DFT results

RPBE on rescaled r²SCAN geometries gives an added sulfur atom in amorphous W2N (in one cell, at the highest saddle of the easiest endless path, with nearby atoms W 2.29, W 2.35, W 2.38, W 2.40, W 2.40, N 2.48, N 2.59 Å away, without zero-point energy) (remark: not checked against measurements; the glass itself settled at a saddle, which makes this unsure; a cell of the glass isn't fully settled; the settled glass's own saddles weren't calculated, which makes the barrier unsure; for H in metallic glasses such barriers are mostly above the measured ones; a learned potential made the glass) a per-atom activation energy of the permeation coefficient with spin-triplet S2 gas as the reference of 2.70 eV.
HSE06-D3(BJ)//r²SCAN+rVV10 gives the reaction O-H* + SiH3(NiPr2) → O-SiH3* + HNiPr2 (first ligand exchange) on hydroxylated m-ZrO2(001) with 7.5 bridging OH per nm² (1.07 nm² cell) a calculated pre-reaction bandgap of the thin slab with surface states included of 5.52 eV, a highest occupied level of the slab relative to the vacuum level before the reaction of -7.86 eV and a slab LUMO energy relative to vacuum before the reaction step of -2.33 eV.
r²SCAN-D4/SMD//B3LYP-D4 gives the aqueous oxidation of the Ge-Ge bond of GeH(GeH3)2-GeH3 (a cluster model of germanium) by ClO⁻ (3 further explicit waters, etchant at 1 mol/L, one-step oxidation) (remark: this method missed its lab check) a free energy of the pre-reaction complex with respect to the isolated reactants at 25 °C of 25.7 kJ/mol, a Gibbs energy of the transition state relative to the separated reactants (2 Ge-O bonds form, Ge-Ge breaks and O-Cl breaks, 25 °C) of 86.9 kJ/mol and a G(product complex) − G(separated reactants) at 25 °C of -284.2 kJ/mol.
RPBE predicts that Cu diffusion along the Σ13 (510)[001] symmetric tilt grain boundary in fcc Al (remark: the same calculation in r2SCAN missed its lab check) has a ΔE_sub of Cu relative to the most stable Cu state there of 0.00 eV, an energy of the Cu_Al–V_Al pair relative to the most stable Cu state there of 0.22 eV and an energy penalty for Cu as an interstitial or interstitialcy relative to its most stable state there of 0.11 eV.
rev-vdW-DF2 gives Hdmap adsorbed on Al-terminated Ni2Al3(10-11) (Hdmap: 1-dimethylamino-2-propanol) (remark: this method missed its lab check) a ΔE_ads (negative for stable adsorption) of -1.35 eV and a formation energy relative to CH4(g), H2O(g), NH3(g) and H2(g) of 3.17 eV.
DFT-r2SCAN gives (V_O + 2H) near the interface of 4H-SiC(0001) with overlying Al2O3 (0.8 Å into the amorphous Al2O3 from interface 1, the Si face, (0001), of 4H-SiC against Al2O3) (remark: one site in one model; includes a wider rearrangement of the stack; not checked against measurements) a reaction energy ΔE for passivation with H2 molecules as the atom reservoir (ΔE < 0 if exothermic, EF at midgap in 4H-SiC) of -0.07 eV.
r²SCAN+rVV10 gives polar orthorhombic (Pca21) Hf0.5Zr0.5O2 with Ge on 6.25% of the cation sites and Ce on 6.25% of the cation sites (stress-free, one quasi-random Hf14Zr14Ge2Ce2O64 cell, single domain, axis 1 the long one and 3 along the polarization as counted from fluorite) (remark: not checked against measurements) an elastic tensor component C44 of 77 GPa, an elastic tensor component C55 of 62 GPa and an elastic tensor component C66 of 100 GPa.
r²SCAN+rVV10 + harmonic transition-state theory on rescaled r²SCAN geometries and vibrations predicts that oxygen diffusing interstitially in titanium carbide (space group Fm-3m, No. 225) (at rest O takes a site of C and pushes that atom out) (remark: not checked against measurements; a lower path may have been missed; most of the impurity would be trapped at vacancies, so a measured diffusivity would be lower) has a log10 of the diffusion coefficient in m²/s at 100 °C of -65.6, a log10 of the diffusion coefficient in m²/s at 400 °C of -39.8, a log10 of the diffusion coefficient in m²/s at 800 °C of -27.9, an activation energy for diffusion from the Arrhenius slope at 400 °C of 4.28 eV and a log₁₀ of the diffusivity prefactor in m²/s at 400 °C of -7.8.
rev-vdW-DF2 gives the band of the twist of CH2 bonded to C and N (mixed with the umbrella of CH3 bonded to C; the higher in wavenumber of 2 such; one mode per cell) at the reacting site after the step O-H* + SiMe3(NEt2) → O-SiMe2(NEt2)* + CH4 on amorphous SiO2 with 4.1 OH per nm² (1.5 nm² cell) (remark: not checked against measurements; one small patch, and a learned potential made the glass; the product may have lower forms) an IR intensity per cell with the field normal to the surface of 0.3 km/mol.
HSE06 on r²SCAN geometries predicts that a Ga atom (bonded to 4 O; 2.84 Å from the defect) at an O vacancy holding one H (charge +1; as H on metal; the missing O was bonded to 1 Ga and 2 Zn; nearest metals Zn at 1.6 Å, Zn at 1.9 Å, Ga at 2.8 Å, Ga at 3.2 Å and Ga at 3.4 Å) in non-crystalline Ga-Zn oxide of metal composition Ga:Zn = 1:1 (remark: such values missed their lab check; a learned potential made the glass; includes a lasting rearrangement of the glass) has a C_Q(⁷¹Ga) of -19.3 MHz.
ωB97M-V//ωB97X-D3(BJ) gives gaseous Cr(CO)5(N2) (name: pentacarbonyl(dinitrogen)chromium) a proportion of C 2p character in the extra electron's orbital at the fragmented anion geometry of 41 %, a proportion of Cr 3d character in the extra electron's orbital at the fragmented anion geometry of 30 %, a proportion of O 2p character in the extra electron's orbital at the fragmented anion geometry of 19 %, an excess-electron orbital weight outside the occupied shells of the isolated atoms (dissociated anion) of 5 % and a r_rms of the excess-electron orbital (fragmented anion) of 2.0 angstrom.
PBEsol on r²SCAN geometries predicts that the recoil ejection of MoF from the surface of initially bare Mo(110), then modified (added F: 3.6 per nm²) (kick along the outward normal to the group MoF as a whole with ligands that it shared with its neighbours, which has 10 Mo-Mo and 2 F-Mo bonds to the surface and whose Mo lies 1.43 Å below the highest atom, 0.84 nm² cell at 0 K) (remark: the same calculation in r2SCAN missed its lab check on differences between elements' cohesive energies) has a frozen-fragment dissociation energy for loss of neutral MoF of 10.28 eV.
RPBE//r²SCAN+rVV10 gives the reaction O-In(acac)2* + H2O → O-In(OH)(acac)* + Hacac (co-reactant's ligand exchange; following O-H* + In(acac)3 → O-In(acac)2* + Hacac; the grafted In is bonded to one O and two OH of the surface) on hydroxylated β-Ga2O3(010) with 5.8 terminal and 5.8 bridging OH/nm² (1.37 nm² cell) (remark: r2SCAN+rVV10 missed its lab check on barriers; a higher saddle may lie on the way; a lower path may exist; the barrier may be largely the molecule's release from another site; the reference surface relaxed to a lower form) a forward barrier, highest climb from a minimum to a saddle point of 1.76 eV, a transition-state energy relative to the separated reactants of 1.22 eV and a reverse barrier (largest rise from a minimum to a saddle) of 0.50 eV.
DFT-HSE06 gives the nitrogen-scandium pair (N_i–Sc_Al) in aluminum nitride (charge +2, spin 1/2, about Cs symmetry) a spin population summed over all Al atoms of 0.07 electrons, a spin population summed over all N atoms of 0.91 electrons and a spin population summed over all Sc atoms of 0.02 electrons.
PBE0-D3(BJ)/SMD//B3LYP-D4 gives the aqueous oxidation of the Ge-H bond of GeH2(GeH3)-H (a cluster model of germanium) by H2O2 with F⁻ (3 further explicit waters, etchant at 1 mol/L, its parts already together, one-step oxidation) (remark: this method missed its lab check; B3LYP-D4 and ωB97M-V disagree, so the saddle may be misplaced; ωB97M-V's barriers for Ge and SiGe are far above those from measured etch rates) an overall free-energy barrier ΔG‡ (25 °C, largest climb from the reactants or any earlier minimum) of 134.7 kJ/mol and a log10 of the Eyring rate constant per bond (s⁻¹) at 25 °C and 1 M preassociated etchant of -10.8.
HSE06 ΔSCF on r²SCAN+rVV10 geometries predicts that a C atom (in C12H29N3Ta; bonded to 3 H and C; one of 7 alike) of the adsorbed product of the step O-H* + Ta(NtBu)(NEt2)3 → O-Ta(NtBu)(NEt2)2* + HNEt2 on am-InGaZnO4 with a surface OH concentration of 6.9 per nm² (coverage 0.86 per nm²) (remark: not checked against measurements; one small patch, and a learned potential made the glass; the surface is metastable, as it has a lower form; the product may have lower forms) has a core-level C 1s binding-energy shift (relative to C bonded to 3 H and C in gaseous Ta(NtBu)(NEt2)3, C-C 1.53 Å) of -0.38 eV.
r²SCAN on r²SCAN+rVV10 geometries predicts that a surface O atom (bonded to H and Hf, and to Si of the adsorbate; 0.2 Å above the adsorbate-free surface's top heavy atom) beside intact adsorbed SiF2 on hydroxylated m-HfO2(-111) with terminal and bridging OH coverages of 2.3 and 2.3 nm⁻² (coverage 0.76 per nm²) has a Bader effective charge of oxygen in the ground state of -1.46 e and a QTAIM charge of O in the presence of the core hole, including the hole's charge of -0.89 e.
PBEsol ΔSCF on r²SCAN+rVV10 geometries gives an N atom (in C6H18N3Sn; bonded to 2 C and Sn; one of 2 alike) of reacted Sn(NMe2)4 (split into C6H18N3Sn (on Ge and Si) and C2H6N (on Si)) on bare Si0.5Ge0.5(100), with buckled dimers (p(2×2)) (coverage 0.82 per nm²) (remark: not checked against measurements; one random arrangement of the alloy; other products may be lower) a shift in N 1s binding energy from that of N bonded to 2 C and Sn in tetrakis(dimethylamido)tin(IV) vapour of -0.35 eV.
DFT-r2SCAN gives an O atom (neighbours Ga at 1.84 Å (which has 4 O), Ga at 1.94 Å (4 O), Zn at 2.08 Å (4 O); 2.67 Å from the defect) at an O vacancy holding two H (charge +1; as H2; the missing O was bonded to 2 Ga and 2 Zn; nearest metals Ga at 2.2 Å, Ga at 2.3 Å, Zn at 2.3 Å, Zn at 2.4 Å and Zn at 3.4 Å) in non-crystalline Ga-Zn oxide of metal composition Ga:Zn = 2:1 (remark: not checked against measurements; a learned potential made the glass; this form is never the stable one in HSE06) an isotropic hyperfine interaction constant of the ¹⁷O nucleus of -71.7 MHz, a smallest-magnitude ¹⁷O A-tensor principal component of -63.5 MHz, a principal ¹⁷O hyperfine coupling constant of intermediate magnitude of -63.6 MHz and a ¹⁷O hyperfine coupling Azz (largest-magnitude principal value) of -88.0 MHz.
transition-state theory on RPBE//r²SCAN+rVV10 gives the etch step (*N)2SiF2 + PF3(g) → (*N)SiF3 + *N(PF2) (PF3 breaking the Si-N back bond; once the site has reacted with 1 HF; the site also has a dative bond to *NH2) on β-Si3N4(0001) slab capped with 6.0 NH2/nm² and 6.0 NH/nm² (1.50 nm² cell) (remark: r2SCAN+rVV10 missed its lab check on barriers; other bonds change too) a common logarithm of the rate in s⁻¹ per empty site for crossing the barrier from the gas at 1 Torr and 25 °C of -52.5, a common logarithm of the rate in s⁻¹ per empty site for crossing the barrier from the gas at 1 Torr and 250 °C of -29.7 and a common logarithm of the rate in s⁻¹ per empty site for crossing the barrier from the gas at 1 Torr and 600 °C of -17.3.
RPBE ΔSCF on r²SCAN+rVV10 geometries gives an N atom (bonded to 2 H and C, and to Ti of the surface) of intact adsorbed MeNH2 on pristine TiN(100) (coverage 0.86 per nm²) (remark: not checked against measurements) a core-level N 1s binding-energy shift (relative to N bonded to 2 H and C in gaseous MeNH2, after adding the adsorbate-free surface's work function) of -1.63 eV.
LC-ωPBE-D3(BJ)/SMD//B3LYP-D4 gives the aqueous cleavage of the Ga-O bond of Ga(OH)2(H2O)-OGa(OH)2(H2O) (a cluster model of Ga2O3) by acetic acid (3 further explicit waters, etchant at 1 mol/L, a path on which the metal first binds the new group) (remark: this method missed its lab check; includes the metal's uptake of water; the metal may hold too few waters; forms with a further bridge, which can be much lower, were left out) a ΔG of the intermediate vs. separated reactants (bond intact, new ligand other than H2O on the metal, 25 °C) of -20.4 kJ/mol and a G(product complex) − G(separated reactants) at 25 °C of -6.7 kJ/mol.
r²SCAN+rVV10 predicts that the reaction 1/2 O2(g) → O(surface) on initially clean Ag(111) after adsorption of 1.2 O atoms per nm² (0.86 nm² cell) (remark: this method missed its lab check) has a mean energy of reaction for building up this coverage from zero of -0.66 eV.
HSE06 at r²SCAN's lattice predicts that the vacancy-nitrogen pair (v_C–N_C) in 3C-silicon carbide (space group F-43m, No. 216) (3C polytype, charge -1, Cs symmetry) has an average distance between the defect N atom and 3 neighboring Si atoms of 1.795 angstrom.